First-principles data

Formula; Symmetry; System; Functional; Remark; Result
clean TiN(100) surface; -; "C atom (in CH3; bonded to 3 H, and to Ti of the surface; one of 2 alike) of the adsorbed product of the step InMe2* → InMe* + Me* (earlier: InMe3 dissociates at its bond to Me), coverage = 0.86/nm2"; r²SCAN ΔSCF on r²SCAN+rVV10 geometries; "not checked against measurements; the program warned about the relaxation's electronic state; the product may have lower forms"; "ΔBE(C 1s) vs. C bonded to 3 H and In in InMe3(g) (adsorbate-free surface work function added) -3.52 eV; initial-state part of the C 1s shift (relative to C bonded to 3 H and In in gaseous InMe3, after adding the adsorbate-free surface's work function) -1.38 eV; final-state (screening) part of the C 1s shift (relative to C bonded to 3 H and In in gaseous InMe3, after adding the adsorbate-free surface's work function) -2.14 eV"
iridium dioxide (IrO2); P42/mnm, #136; Os_i center; PBEsol on r²SCAN geometries; "not checked against measurements; it pushes an atom of Ir off its site"; E_sol(Os) vs. bulk Os 5.83 eV